formula, symmetry, system, theory, result
monoclinic BiBaO₃, C2/m, "Ag_Bi (site 1 of 2), 1 in every 6 substituted", DFT-PBEsol, density of electronic states g(E) within roughly 0.4 eV on either side of the Fermi level 0.113 states/eV per atom
TlSe-type InGaSe2, I4/mcm, -, PET-MAD-S 1.6 (machine-learned potential), V/N 26 Å3/atom
MnP-type PtGe, Pnma, "(110) surface, 4.7 Å film", r2SCAN+SOC, work function 4.8 eV
Hf3ZnGa3, C2/m, "(001) surface, 12.3 Å film", WC, density of electronic states g(E) within roughly 0.2 eV on either side of the Fermi level 0.601 states/eV per atom